Computed values

## SiO2 on Si3N4, N dangling bond (backed by two Si) (charge -1; 4.4 Å into the amorphous Si3N4 from the interface; nearest its centre are N at 0.0 Å, Si at 1.6 Å and Si at 1.6 Å) in a stack
PBEsol on HSE06 geometries results
remark: atoms' shifts narrowly missed their lab check; one small model of the interface
initial-state N 1s binding-energy shift caused by the defect (one atom 2.9 Å from the defect's centre, the higher in value of 2 sorts there): -0.56 eV
initial-state Si 2p binding-energy shift caused by the defect (one atom 2.9 Å from the defect's centre): -0.62 eV
initial-state N 1s binding-energy shift caused by the defect (one atom 3.0 Å from the defect's centre): -0.62 eV
initial-state N 1s binding-energy shift caused by the defect (one atom 3.2 Å from the defect's centre): -0.68 eV
initial-state Si 2p binding-energy shift caused by the defect (one atom 3.2 Å from the defect's centre): -0.51 eV
initial-state N 1s binding-energy shift caused by the defect (one atom 3.3 Å from the defect's centre): -0.55 eV